Simulation summary

We ran GGA-PBEsol on AuV8 (space group I4/mmm, no. 139) and found that its volume per atom is 13.4 Å³/atom.

When Pt2CuAl4 (space group I4/mmm) is calculated with EAM (force field), the shear modulus (VRH average) is 39.89 GPa, the E_Hill is 106.5 GPa, the elastic stiffness constant C11 is 190.6 GPa, the elastic stiffness constant C12 is 77.99 GPa, the elastic stiffness constant C13 is 89.83 GPa and the elastic stiffness constant C33 is 108.5 GPa.